{"formula": "TaNb3P4", "sg": "Cc", "case": "Cc order with 50% unlike pairs", "xc": "PET-OMAD-S+D3(BJ) (machine-learned potential)", "transverse speed of sound in a polycrystal [km/s]": 3.605, "elastic Debye temperature [K]": 484.6}
{"formula": "ScInGa2O6", "sg": "P-3m1", "xc": "GGA-PBE", "elastic constant C13 [GPa]": 124.9, "elastic constant C33 [GPa]": 253.0, "elastic constant C44 [GPa]": 93.89, "Poisson's ratio (Hill average)": 0.306, "longitudinal speed of sound in a polycrystal [km/s]": 7.003, "transverse speed of sound in a polycrystal [km/s]": 3.700}
{"formula": "In3Al4P3As4", "sg": "R3m", "case": "at 4.5 GPa", "xc": "r2SCAN meta-GGA", "calculated band gap [eV]": 1.10}
{"formula": "CsBiRe2O8", "sg": "P-3m1", "case": "+1.5% biaxial strain in the (0001) plane", "xc": "PET-OMAD-S (machine-learned potential)", "volume [Å³ per atom]": 22.4}